Computed values

HfZr2Zn3(110) surface (P4/mmm), 7.0 Å thick film; r2SCAN meta-GGA; surface energy σ 1.86 J/m^2
Ba2LaAu (P4mm), (110) surface, 5.5 Å film; PET-MAD-S 1.6 (machine-learned potential); surface energy σ 0.43 J/m^2
Hf2Ni2Zn3(001) surface (C2/m), 11.6 Å thick film; HISS+SOC (remark: doubtful: it includes the strain energy of another functional's geometry); surface energy σ 1.68 J/m^2
MgHfBi(100) surface (P4/nmm), 6.5 Å thick film; HSE06 hybrid DFT (remark: doubtful: it includes the strain energy of another functional's geometry); surface energy σ 1.13 J/m^2